Simulation summary

According to rigid-ion Morse (force field), ZrSn3O8 in R-3, No. 148 (remark: doubtful: the cell and its end members may not have kept one structure) has an E_mix (ref. SnO2 and ZrO2, both Pa-3) of -6.574 meV/atom.